Calculated properties

| compound | case | method | remark | result |
|---|---|---|---|---|
| Si(001)-(2×1):Cl | reaction H(g) + Cl* → HCl(g) (abstraction by a radical) at a surface Si atom, 2.36 nm² cell | HSE06-D3(BJ)//r2SCAN+rVV10 with a ωB97M-V cluster correction | not checked against measurements | precursor-state adsorption energy before reaction (negative = bound) 0.01 eV; reaction energy from separated reactants to separated products -0.29 eV; product-complex energy relative to the separated reactants (products adsorbed, not yet desorbed) -0.48 eV; energy required to desorb the gaseous product 0.19 eV |
| germanium (100) surface in the 2×1 reconstruction with one hydrogen atom at each end of every dimer | etch step (*Ge)2(*GeH)GeH + H2O(g) → (*Ge)2GeH(OH) + *GeH2 (H2O breaking the Ge-Ge dimer bond), 1.28 nm² cell | RPBE//r2SCAN+rVV10 | not checked against measurements | adsorption energy of the pre-reaction complex (negative if exothermic) 0.09 eV; product energy relative to the separated reactants 0.45 eV |
| otherwise H-covered 4H-SiC(0001) with bilayer steps | reaction B(CH3)3(g) → B(CH3)2* + CH3* (dissociative adsorption; B(CH3)2 goes to the C atom and CH3 to the Si atom) at an atom of a step's edge and a top atom bonded to it (bare C and bare Si), 2.62 nm² cell | r2SCAN+rVV10 | not checked against measurements | precursor-state adsorption energy before reaction (negative = bound) -0.49 eV; reaction energy from separated reactants to product -2.49 eV |
| hydroxylated anatase TiO2(001), with 4.7 terminal OH per nm² | etch step *Ti + *OH + HBr(g) → *Ti-Br + H2O(g) (HBr turning OH into H2O), 1.28 nm² cell | HSE06-D3(BJ)//r2SCAN+rVV10 | not checked against measurements | adsorption energy of the unreacted molecule (negative = exothermic) -0.48 eV; reaction energy from the separated reactants to the separated products 1.24 eV; final-state energy before desorption, relative to the separated reactants -0.64 eV |
| low-cristobalite SiO2(101) with 4.9 single silanol groups per square nanometre | reaction O-Si(nPr)Cl2* + H2O → O-Si(nPr)Cl(OH)* + HCl (co-reactant's ligand exchange; following O-H* + Si(nPr)Cl3 → O-Si(nPr)Cl2* + HCl; the grafted Si is bonded to one O of the surface), 1.63 nm² cell | HSE06-D3(BJ)//r2SCAN+rVV10 | not checked against measurements | precursor-state adsorption energy before reaction (negative = bound) -0.57 eV; reaction energy from separated reactants to separated products -0.24 eV; best-site reaction energy including product desorption, from separated reactants to separated products (best of the sites found) -0.27 eV; product-complex energy relative to the separated reactants (products adsorbed, not yet desorbed) -0.76 eV; energy required to desorb the gaseous product 0.51 eV |
| otherwise hydrogen-terminated silicon (001)-(2×1) with one antimony atom in the nearest equivalent top site not bonded to the reaction site | reaction SiH2Cl2(g) → SiH2Cl* + Cl* (dissociative adsorption) at the two atoms of one dimer (bare Si and bare Si), no H on Sb, 2.36 nm² cell | rev-vdW-DF2//r2SCAN+rVV10 | not checked against measurements | precursor-state adsorption energy before reaction (negative = bound) -0.42 eV; reaction energy from separated reactants to product -2.27 eV |
| Si0.5Ge0.5(100), with OH on each dimer's Si and H on its Ge, on alternate sides of the row | etch step (*Ge)(*GeH)(*Si)Si(OH) + HF(g) → (*Ge)(*GeH)(*Si)SiF + H2O(g) (HF replacing OH), at the Si that starts bonded to O at 1.66, Si at 2.36, Ge at 2.40 and Ge at 2.47 Å, whose 1.66 Å bond breaks, 1.22 nm² cell | RPBE//r2SCAN+rVV10 | not checked against measurements; one random arrangement of the alloy | adsorption energy of the pre-reaction complex (negative if exothermic) -0.35 eV; reaction energy from separated reactants to separated products -0.45 eV; adsorbed product complex energy with respect to the isolated reactants -0.40 eV; E_des of the gaseous product -0.05 eV |
| NH2/NH-terminated β-Si3N4(0001) (6.0 NH2/nm², 6.0 NH/nm²) | etch step (*N)2(*NH)SiF + HF(g) → (*N)2SiF2···*NH2 (HF adding across the Si-N back bond (to *NH); biaxially strained by -4%), 1.38 nm² cell | HSE06-D3(BJ)//r2SCAN+rVV10 | not checked against measurements | adsorption energy of the pre-reaction complex (negative if exothermic) -0.46 eV; product energy relative to the separated reactants 0.38 eV |
| amorphous Ta2O5 with 4.7 OH per nm² | reaction O-H* + AlMe3 → O-AlMe2* + CH4 (first ligand exchange), 1.27 nm² cell | ωB97M-V//r2SCAN+rVV10 | not checked against measurements; one patch of a glass that a learned potential made | precursor-state adsorption energy before reaction (negative = bound) -1.74 eV; reaction energy from separated reactants to separated products -2.88 eV; best-site reaction energy including product desorption, from separated reactants to separated products (best of the sites found) -3.28 eV; product-complex energy relative to the separated reactants (products adsorbed, not yet desorbed) -3.06 eV; energy required to desorb the gaseous product 0.18 eV |
| clean Si(001)-2×1 | reaction SiH3CH3(g) → SiH2CH3* + H* (dissociative adsorption; SiH2CH3 goes to the As atom and H to the Si atom) at the two atoms of one dimer (bare Si and bare As), 2.36 nm² cell | HSE06-D3(BJ)//r2SCAN+rVV10 | not checked against measurements; its electronic state is in doubt | precursor-state adsorption energy before reaction (negative = bound) -0.65 eV; reaction energy from separated reactants to product -1.52 eV |
| hydroxylated β-Ga2O3(010), with 5.8 terminal OH and 5.8 bridging OH per nm² | reaction O-GaMe2* + O3 → O-GaMe(OOOMe)* (oxidant's insertion; following O-H* + GaMe3 → O-GaMe2* + CH4; the grafted Ga is bonded to one O and one OH of the surface), 1.37 nm² cell | r2SCAN+rVV10 | not checked against measurements; an electron probably moves on adsorption; the surface has already gained unpaired spins | precursor-state adsorption energy before reaction (negative = bound) -0.78 eV |
| bare amorphous HfO2 | etch step HBr(g) → Br (on 1 Hf) + H (on 1 O) (HBr splitting its H-Br bond, starting over Hf and O), 1.19 nm² cell | rev-vdW-DF2//r2SCAN+rVV10 | not checked against measurements; one patch of a glass that a learned potential made | adsorption energy of the unreacted molecule (negative = exothermic) -0.35 eV; reaction energy relative to the separated reactants -1.96 eV |
| amorphous AlF3 model | ligand transfer F* + AlCl(CH3)2 → CH3* + AlFCl(CH3), which hands CH3 to a top Al atom (originally bonded to 5 F), 1.39 nm² cell | RPBE//r2SCAN+rVV10 | not checked against measurements; one site of one small amorphous model | adsorption energy of the unreacted molecule (negative = exothermic) -1.05 eV; reaction energy from the separated reactants to the separated products -0.09 eV; final-state energy before desorption, relative to the separated reactants -0.86 eV; E_des(product) 0.77 eV |
| bare Ru(0001) | etch step SF6(g) → 3 F (each on 1 Ru) + SF3 (near the surface, with no covalent bond to it), where the SF3 is held as a cation (SF6 breaking its S-F bond), 1.01 nm² cell | rev-vdW-DF2//r2SCAN+rVV10 | not checked against measurements | adsorption energy of the unreacted molecule (negative = exothermic) -0.18 eV; reaction energy relative to the separated reactants -2.80 eV |
| hydroxylated m-ZrO2(001) with 7.5 bridging OH groups per nm² | reaction O-H* + AlEt3 → O-AlEt2* + C2H6 (first ligand exchange), 1.07 nm² cell | ωB97M-V//r2SCAN+rVV10 | not checked against measurements | precursor-state adsorption energy before reaction (negative = bound) -1.98 eV; reaction energy from separated reactants to separated products -2.45 eV; best-site reaction energy including product desorption, from separated reactants to separated products (best of the sites found) -3.43 eV; product-complex energy relative to the separated reactants (products adsorbed, not yet desorbed) -2.81 eV; energy required to desorb the gaseous product 0.37 eV |
| clean Si0.75Ge0.25(001)-2×1, strained to the lattice of Si (−1.0%) | reaction GeH4(g) → GeH3* + H* (dissociative adsorption) at the two atoms of one dimer (bare Ge and bare Ge), 2.36 nm² cell | rev-vdW-DF2//r2SCAN+rVV10 | not checked against measurements; one random arrangement of the alloy | precursor-state adsorption energy before reaction (negative = bound) -0.36 eV; reaction energy from separated reactants to product -1.40 eV |
| adsorbate-free GaN(11-20) | reaction N2H4(g) → N2H3* + H* (dissociative adsorption; N2H3 goes to the Ga atom and H to the N atom) at two bonded surface atoms (bare Ga and bare N), 1.14 nm² cell | rev-vdW-DF2//r2SCAN+rVV10 | not checked against measurements | energy of adsorption of the unreacted species (exothermic taken as negative) -1.98 eV; reaction energy ΔE (separated reactants → product) -1.94 eV |
| hydroxylated (0001) surface of α-Al2O3 with a bridging OH density of 15.3 nm⁻² | reaction (O)2AlCl* + H2O → (O)2Al(OH)* + HCl (co-reactant's ligand exchange; following O-H* + AlCl3 → O-AlCl2* + HCl and then O-H* + O-AlCl2* → (O)2AlCl* + HCl; the grafted Al is bonded to two O and one OH of the surface), 1.37 nm² cell | rev-vdW-DF2//r2SCAN+rVV10 | not checked against measurements | precursor-state adsorption energy before reaction (negative = bound) -0.63 eV; reaction energy from separated reactants to separated products 0.50 eV; product-complex energy relative to the separated reactants (products adsorbed, not yet desorbed) -0.15 eV; energy required to desorb the gaseous product 0.65 eV |
| surface-fluorinated wurtzite ZnO(10-10), θ(F) = 11.9 nm⁻² | ligand transfer F* + GaCl3 → Cl* + GaFCl2, which hands Cl to a top Zn atom (originally bonded to 4 F and 1 O), 1.34 nm² cell | RPBE//r2SCAN+rVV10 | not checked against measurements; the surface is metastable, as it has a lower form | adsorption energy of the unreacted molecule (negative = exothermic) 0.72 eV; ΔEr between separated reactants and separated products, surface in its lowest-lying structure found -0.04 eV |
| clean Ge(001)-(2×1) surface | reaction BH3(g) → BH2* + H* (dissociative adsorption; BH2 goes to the Sn atom and H to the Ge atom) at the two atoms of one dimer (bare Ge and bare Sn), 2.56 nm² cell | RPBE//r2SCAN+rVV10 | not checked against measurements; the adsorbed state is at another site | precursor-state adsorption energy before reaction (negative = bound) -0.86 eV |
| clean iridium (111) surface | reaction MoF6 → MoF5* + F* (dissociative adsorption), 1.02 nm² cell | RPBE//r2SCAN+rVV10 | not checked against measurements | precursor-state adsorption energy before reaction (negative = bound) 0.52 eV; reaction energy relative to the separated reactants, product at the best site found 0.96 eV |
| H-covered, 2×2-reconstructed InP(001) surface | reaction In(CH3)3(g) + H* → In(CH3)2* + CH4(g) (exchange with a surface group; the molecule's C atom bonds to the surface group's H atom, and the rest of the molecule stays on the surface) at a surface P atom, one H on each dimer, 1.39 nm² cell | RPBE//r2SCAN+rVV10 | not checked against measurements | precursor-state adsorption energy before reaction (negative = bound) 0.01 eV; reaction energy from separated reactants to separated products -1.08 eV; product-complex energy relative to the separated reactants (products adsorbed, not yet desorbed) -0.57 eV |
| amorphous InGaZnO4 surface bearing 6.9 OH groups per nm² | reaction O-H* + SiMe3(NMe2) → O-SiMe3* + HNMe2 (first ligand exchange), 1.16 nm² cell | HSE06-D3(BJ)//r2SCAN+rVV10 | not checked against measurements; one patch of a glass that a learned potential made | precursor-state adsorption energy before reaction (negative = bound) -1.07 eV; reaction energy from separated reactants to separated products -0.99 eV; best-site reaction energy including product desorption, from separated reactants to separated products (best of the sites found) -1.12 eV; product-complex energy relative to the separated reactants (products adsorbed, not yet desorbed) -1.57 eV; energy required to desorb the gaseous product 0.58 eV |
| clean Si(001)-(2×1) surface | reaction Si2H6(g) → Si2H5* + H* (dissociative adsorption; Si2H5 goes to the Ga atom and H to the Si atom) at the two atoms of one dimer (bare Si and bare Ga), 2.36 nm² cell | HSE06-D3(BJ)//r2SCAN+rVV10 | not checked against measurements; its electronic state is in doubt | precursor-state adsorption energy before reaction (negative = bound) -0.72 eV; reaction energy relative to the separated reactants, product at the best site found -2.07 eV |
| bare Mo(110) | etch step CF4(g) → CF3 (on 3 Mo) + F (on 3 Mo) (CF4 breaking its C-F bond), 1.12 nm² cell | r2SCAN+rVV10 | not checked against measurements | adsorption energy of the unreacted molecule (negative = exothermic) -0.21 eV; reaction energy relative to the separated reactants -2.18 eV |